When the carbon-hydrogen pair (C(Si)–H(i)) in zincblende Si0.5Ge0.5 (an ordered alloy, charge 0, spin 1/2, about C3v symmetry, nucleus: Ge with 4 Si at 2.40 to 2.41 Å, 3.92 Å from the atom with the most spin, mean of 6 alike) is calculated with HSE06 (remark: the isotropic part lacks core polarization), the germanium-73 hyperfine tensor eigenvalue closest to zero is -3.04 MHz, the intermediate-magnitude principal value of the ⁷³Ge hyperfine tensor is -3.12 MHz and the principal component of A(⁷³Ge) with the largest absolute value is -3.58 MHz.

We ran HSE06 on the germanium-oxygen pair (Ge(Si)–O(i)) in α-quartz SiO2 (P3_221) (charge +2, spin 1, about C1 symmetry, nucleus: Ge with 4 O at 1.69 to 1.91 Å, part of the defect, 3.3 Å from the atom with the most spin) (remark: the isotropic part lacks core polarization) and found that its germanium-73 hyperfine tensor eigenvalue closest to zero is 0.10 MHz, its intermediate-magnitude principal value of the ⁷³Ge hyperfine tensor is 0.30 MHz and its principal component of A(⁷³Ge) with the largest absolute value is 0.32 MHz.

We ran HSE06 on a lattice vacancy (v(Ge)) in Ge (at the measured lattice, charge -3, spin 1/2, about C1 symmetry, nucleus: Ge with 4 Ge at 2.46 to 2.51 Å, 5.68 Å from the atom with the most spin) (remark: probably depends on the cell's size; sensitive to the k-mesh; the isotropic part lacks core polarization) and found that its germanium-73 hyperfine tensor eigenvalue closest to zero is -4.47 MHz, its intermediate-magnitude principal value of the ⁷³Ge hyperfine tensor is -4.54 MHz and its principal component of A(⁷³Ge) with the largest absolute value is -7.85 MHz.

We ran HSE06 on a missing oxygen atom (v(O)) in rutile GeO2 (P4_2/mnm) (charge +1, spin 1/2, about C2v symmetry, nucleus: Ge with 5 O at 1.78 to 1.85 Å, 3.7 Å from the atom with the most spin) (remark: this charge is never the stable one; the isotropic part lacks core polarization) and found that its germanium-73 hyperfine tensor eigenvalue closest to zero is -12.5 MHz, its intermediate-magnitude principal value of the ⁷³Ge hyperfine tensor is -12.6 MHz and its principal component of A(⁷³Ge) with the largest absolute value is -15.7 MHz.